Q: What does r²SCAN + T-matrix and Boltzmann transport give for vanadium on the C site in 4H-SiC [P6_3mc] (4H phase, k site of the C sublattice, charge state 0, spin moment 3 μ_B per defect, V relaxed off-center as in a vacancy–interstitial complex, defect density 1e20 cm⁻³) (remark: this method missed its lab check; leaves out scattering by the defect's spin or reorientation)?
A: The mean phonon-defect scattering rate (2 THz) is 0.49 ns⁻¹, the mean phonon-defect scattering rate (3 THz) is 3.1 ns⁻¹, the mean phonon-defect scattering rate (4 THz) is 15 ns⁻¹, the mean phonon-defect scattering rate (6 THz) is 210 ns⁻¹, the mean phonon-defect scattering rate (8 THz) is 240 ns⁻¹ and the mean phonon-defect scattering rate (12 THz) is 180 ns⁻¹.